## Na2SrTeI2 [P4/nmm]
r2SCAN+rVV10 results
average electron effective mass: 0.39 mₑ